* cassiterite (tin dioxide), Sr(Sn): DD-RSH-CAM (remark: this charge state isn't settled) nearest-neighbour Sr–O distance, charge state +4 2.23 Å, Δr(Sr) from the lattice site, q = +4 0.96 Å